{"compound": "Tl2CdSnTe4", "space_group": "I-42m", "method": "r²SCAN", "total magnetic moment per atom [Bohr magnetons per atom]": 0.00}
{"compound": "ordered TaW0.5Mo0.5N", "space_group": "P4mm", "method": "r2SCAN, with independent particles", "Im(ñ) of the film at 193 nm": 2.74, "index of refraction of the film at 193 nm": 2.13, "film thickness required to reach an optical density of 3 at 193 nm [nm]": 38}
{"compound": "anatase hafnium oxide", "space_group": "I41/amd", "method": "HSE06", "ΔEf [eV per atom]": -3.63, "lab value": "HfO2 (phase not stated): formation enthalpy -271.5 kcal/mol (298 K)"}
{"compound": "InTi5N4", "space_group": "P63/mmc", "method": "r²SCAN", "cell volume per atom [A^3/atom]": 11.4}
{"compound": "Mg4Pt7Ga6", "space_group": "Im-3m", "method": "r²SCAN", "density [g/cm^3]": 11.38, "E_compound − E_competing phases [meV per atom]": 3, "cohesive energy (E_coh) [eV per atom]": 4.51, "total DOS at the Fermi energy [per eV per atom]": 0.34}
{"compound": "BaSr2O2(O2)", "space_group": "I4/mmm", "method": "HSE06", "ΔEf [eV per atom]": -2.35}
{"compound": "In2AlSb3", "space_group": "I-4m2", "method": "HSEsol", "calculated min. direct gap [eV]": 0.99, "calculated E_gap with SO coupling [eV]": 0.74, "density [g/cm^3]": 5.36, "E_compound − E_competing phases [meV per atom]": 8}
{"compound": "ordered Ge0.5Si0.5As", "space_group": "Cm", "method": "r2SCAN+rVV10", "G [GPa]": 24, "tensile modulus [GPa]": 57}
{"compound": "Na2Ca(O2)2", "space_group": "Immm", "method": "r2SCAN+rVV10", "bulk modulus K [GPa]": 54}
{"compound": "KGaSnP2", "space_group": "P63mc", "system": "temperature: 300", "method": "Boltzmann equation in PET-MAD, on a structure that the potential relaxed and DFT didn't", "ratio of coherences' conductivity κC to total lattice thermal conductivity at room temperature (Boltzmann equation, machine-learned force field) [%]": 1.01, "τ_4ph⁻¹/τ_tot⁻¹ for heat-carrying phonons at room temperature (machine-learned potential, Boltzmann equation) [%]": 10.2, "MLIP-BTE mean free path Λ50 at 50% thermal conductivity accumulation at room temperature [nm]": 37.0, "a-axis lattice thermal conductivity at room temperature (BTE, machine-learned potential) [W/(m·K)]": 9.38, "lattice thermal conductivity along the b axis at room temperature from the Boltzmann transport equation with a machine-learning potential [W/(m·K)]": 9.38, "c-axis lattice thermal conductivity at room temperature from the Boltzmann transport equation with a machine-learned potential [W/(m·K)]": 2.42}
{"compound": "NaMgMn2GeAs", "space_group": "P4mm", "system": "double counting: fixed, bands: r2scan, kelvin: 600, wavelength: 5000", "method": "r2SCAN+DMFT at 600 K with no U on the anions and a fixed double counting, paramagnetic, from the conductivity under 0.5 eV", "ħω_p (DMFT, σ(ω) integrated from 0 to 0.5 eV) [eV]": 2.31}
{"compound": "Sr7LaPt2", "space_group": "Cmmm", "method": "r²SCAN", "G [GPa]": 10, "tensile modulus [GPa]": 25}